Ag2CO3 in P21/m by HSEsol => computed bandgap 1.82 eV [observed: band gap 2.5 eV (monoclinic)]